Calculated properties

DFT-r2SCAN gives VO2F (space group Cc) (at 600 K) a lattice thermal conductivity of 2.9 W/(m K), an isotopically pure lattice thermal conductivity of 2.9 W/(m K), a lattice thermal conductivity in 100 nm grains of 2.7 W/(m K), a lattice thermal diffusivity of 0.93 mm²/s, an isochoric heat capacity of 3.09 MJ/(m³ K) and a heat capacity weighted anharmonic linewidth percent of frequency of 6.8.

DFT-r2SCAN gives BaLa₂Ta₂N₆ (space group I4/mmm) (evaluated at temperature T = 600 K) a lattice thermal conductivity (a) of 3.6 W/(m K), a lattice thermal conductivity (b) of 3.6 W/(m K) and a lattice thermal conductivity (c) of 1.3 W/(m K).